| compound | symmetry | system | method | remark | result |
|---|---|---|---|---|---|
| lead cobalt zinc sulfide Pb2CoZnS4 | No. 123 | - | DFT-PBEsol | - | electronic density of states near the Fermi level (within about 0.2 eV) 0.581 states/eV per atom; spin polarisation in the vicinity of the Fermi level -75.66 %; highest spin magnetic moment among all atomic sites 1.417 μ_B |
| hafnium niobium oxide HfNbO4 | No. 115 | - | DFT-PBEsol | - | electronic density of states near the Fermi level (within about 0.2 eV) 0.645 states/eV per atom |
| tetragonal TiH2 | - | +1.6% equibiaxial strain in (001), other strain components zero | rSCAN | - | electronic density of states near the Fermi level (within about 0.2 eV) 0.309 states/eV per atom; Fermi-surface average of vF 2.962 10⁵ m/s |
| intermetallic Ni3Sn | No. 225 | - | DFT (LDA) | - | electronic density of states near the Fermi level (within about 0.2 eV) 0.721 states/eV per atom; Fermi-surface average of vF 4.597 10⁵ m/s |
| Ni3Cd3Te4 | Pm | -2.4% biaxial strain in the (010) plane, other dimensions held | r2SCAN+rVV10 | - | electronic density of states near the Fermi level (within about 0.2 eV) 0.436 states/eV per atom |
| zirconium selenide ZrSe2 | No. 225 | - | DFT (LDA) | doubtful | electronic density of states near the Fermi level (within about 0.2 eV) 0.504 states/eV per atom |
| titanium nickel silicide Ti3NiSi4 | No. 6 | - | DFT (LDA) | - | electronic density of states near the Fermi level (within about 0.2 eV) 0.492 states/eV per atom |
| Zr2NTe | No. 123 | - | DFT-PBEsol | - | electronic density of states near the Fermi level (within about 0.2 eV) 0.761 states/eV per atom; Fermi-surface average of vF 5.770 10⁵ m/s |